Task: estimate the r2SCAN result for the S<sub>C</sub>–H<sub>i</sub> pair in carbon (C) (Fd-3m) (Cs geometry, charge q = 0).
Answer: d(H–S) at the defect 1.276 Å and net integrated spin magnetization 1 Bohr magnetons